Calculated properties

| Crystal | Symmetry | Method | Result |
|---|---|---|---|
| Ba1 H10 Sr4 | R3̄m, rhombohedral | DFT-r2SCAN | density-of-states mass of conduction electrons 1.3 m_e; effective DOS Nc (T = 300 K) 3.8e+19 cm⁻³; energy difference between the first and second conduction bands 0.36 eV; mh 0.43 m_e; hole density-of-states effective mass 0.41 m_e; valence band effective density of states Nv at 300 K 6.6e+18 cm⁻³ |
| Cu2 Ga2 Hf1 Ni2 Ti1 | P4̄m2, tetragonal | DFT-r2SCAN | single-crystal elastic constant C11 264 GPa; single-crystal elastic constant C12 83.6 GPa; single-crystal elastic constant C13 149 GPa; single-crystal elastic constant C33 198 GPa; single-crystal elastic constant C44 90.0 GPa; single-crystal elastic constant C66 25.8 GPa |